DFT results

r²SCAN+rVV10 run on TiN(111) with a complete NH monolayer at the would-be N positions, I atom (in I3Ti; bonded to Ti; accepting an H bond from N; one of 3 alike) of the adsorbed product of the step N-H* + TiI4 → N-TiI3* + HI, coverage 1.08 per nm² (remark: an idealized termination; the product may have lower forms) finished: I-Ti bond distance = 2.75 Å, length of the hydrogen bond accepted from nitrogen, measured between H and the acceptor = 2.44 Å, vertical offset Δz from the highest non-H atom of the pre-adsorption surface = 3.0 Å